Within r²SCAN+rVV10, one H2O molecule on free-standing graphene with a four-atom hole (one C and its three neighbours) (remark: r2SCAN+rVV10 missed its lab check on the few such cases measured) is found to have a ΔE (free gas → permeation TS) of 2.77 eV and a physisorption energy (negative if bound) of -0.202 eV.